We ran HSE on a V_Si center in 4H-SiC (ground-state structure at each charge state q) (remark: the spin is unsure; not checked against measurements) and found that its P_min (q = 0), lowest principal value of the elastic dipole tensor P_ij (P > 0 for expansion) is 3.5 eV, its middle principal value of the elastic dipole tensor P_ij at q = 0 (positive = expands the crystal) is 5.7 eV and its elastic dipole tensor, max. principal value (q = 0, > 0 for expansion) is 6.6 eV.
We ran HSE on a W_Hf center in HfO2 (Pca21) (ground-state structure at each charge state q) (remark: the supercell may bias an open shell's anisotropy; not checked against measurements) and found that its P_min (q = 0), lowest principal value of the elastic dipole tensor P_ij (P > 0 for expansion) is -4.3 eV, its middle principal value of the elastic dipole tensor P_ij at q = 0 (positive = expands the crystal) is -3.2 eV and its elastic dipole tensor, max. principal value (q = 0, > 0 for expansion) is -3.0 eV.